* gas-phase reaction B(NMe2)(OH)2 → B(OH)2 + NMe2: ωB97M-V//PBE0-D3(BJ) in PySCF (remark: not checked against measurements) bond dissociation enthalpy at 298 K 490.8 kJ mol⁻¹